crystal & symmetry & system & functional & theoretical VBM–CBM gap [eV] \\
\hline
Hg2Zn3Se5 & Imm2 & (100) surface, 4.1 Å film & HISS & 3.0 \\